Q: What does r²SCAN with half a core hole give for an O atom (neighbours Ga at 1.82 Å (which has 4 O), Zn at 2.02 Å (5 O), In at 2.10 Å (6 O)) in amorphous InGaZnO4 (a-InGaZnO4) (non-defective cell, melt-quench realization 5, spectrum broadened by 1 eV, photon energies calibrated using the experimental ZnO peak) (remark: such values missed their lab check; a learned potential made the glass)?
A: The oxygen K-edge XAS onset (0.25 Mb cross-section threshold) is 531.77 eV, the center of mass of the O K-edge XAS spectrum between 528 and 548 eV is 538.82 eV, the photon energy of the 1st of 3 absorption maxima at the oxygen K edge is 534.6 eV, the O K-edge absorption peak energy (2nd of 3 peaks) is 539.0 eV and the oxygen K-edge NEXAFS peak position (3rd peak out of 3) is 542.7 eV.